Simulation summary

Crystal; System; Theory; Remark; Result
single-layer H-MoTe2 atop polar single-layer CuInP2S6; √3×√3 on 1×1 cells, rotated by 30°, the polar layer strained to fit, the polar layer's dipole away from H-MoTe2, which lies on its side without the Cu; rev-vdW-DF2; "not checked against measurements; sensitive to the choice of valence shells"; "interlayer binding energy per unit area 19.87 meV Å⁻²; interlayer gap Δz between the interfacial atomic planes 3.290 angstrom"
a bilayer of MoSiGeN4 (N-Ge-N-Mo-N-Si-N from the bottom) on WSi2N4 sliding from AbBcBbA BaAcAaB to AbBcBbA CbBaBbC stacking; sites lettered from the bottom, anions in capitals, strained to a common lattice; optB86b-vdW; "not checked against measurements; this method probably binds layers somewhat too strongly"; "interlayer binding energy (in AbBcBbA BaAcAaB stacking) 28.72 meV/Å²; sliding barrier (out of AbBcBbA BaAcAaB stacking) 36.35 meV per unit cell; sliding barrier per area (out of AbBcBbA BaAcAaB stacking) 4.890 meV/Å²; sliding barrier (out of AbBcBbA CbBaBbC stacking) 1.09 meV per unit cell"
AlTe/α-In2Se3 heterostructure (GaSe-type monolayer on polar monolayer); 1×1 on 1×1 cells, the polar layer strained to fit, the polar layer's dipole towards GaSe-type AlTe, which lies on its fourfold side; optB86b-vdW; "not checked against measurements; sensitive to the choice of valence shells"; "interlayer binding energy per unit area 19.18 meV Å⁻²; interlayer gap Δz between the interfacial atomic planes 3.160 angstrom"
bilayer of GaSe-type GaInS2 (S-In-Ga-S from the bottom) on ZrS2 sliding from AbC AccA to AbC BaaB stacking; sites lettered from the bottom, anions in capitals, strained to a common lattice; LDA; "not checked against measurements; the LDA lacks long-range dispersion"; interlayer binding energy (in AbC AccA stacking) 10.88 meV/Å²
6-layer WS2 in AbA BcB CaC BcB CaC BcB stacking; sites lettered from the bottom, anions in capitals; r2SCAN+rVV10; not checked against measurements; interlayer binding energy Eb per interface 22.39 meV Å⁻²
bilayer of GaSe-type GaInTe2 (Te-Ga-In-Te from the bottom) sliding from AbbA BaaB to AbbA CbbC stacking; sites lettered from the bottom, anions in capitals; LDA; "not checked against measurements; the LDA lacks long-range dispersion"; interlayer binding energy (in AbbA CbbC stacking) 10.73 meV/Å²
bilayer of GaSe-type Ga2SeTe (Te-Ga-Ga-Se from the bottom) on SnSe2 sliding from AbC AbbA to AbC BccB stacking; sites lettered from the bottom, anions in capitals, strained to a common lattice; rev-vdW-DF2; "not checked against measurements; rough, as the gap is nearly or fully closed; sensitive to the choice of valence shells"; "interlayer binding energy (in AbC AbbA stacking) 18.34 meV/Å²; sliding barrier per unit cell out of AbC AbbA stacking 25.21 meV per unit cell; sliding energy barrier per unit area out of AbC AbbA stacking 1.922 meV Å⁻²; sliding barrier per unit cell out of AbC BccB stacking 16.67 meV per unit cell; peak interlayer shear stress (out of AbC AbbA stacking) 407 MPa"
bilayer of GaSe-type GaInSe2 (Se-In-Ga-Se from the bottom) on GaSe-type GaInSe2 (Se-Ga-In-Se from the bottom) sliding from AbbA BccB to AbbA CaaC stacking; sites lettered from the bottom, anions in capitals; LDA; "not checked against measurements; the LDA lacks long-range dispersion"; interlayer binding energy per unit area 9.72 meV Å⁻²